Simulation summary

formula & space group & theory & remark & formation energy per atom [eV/atom] \\
\hline
Ba$_3$Zr$_2$Te$_7$ & I4/mmm & DFT (PBEsol) & doubtful: it includes the strain energy of another functional's geometry & -1.21 \\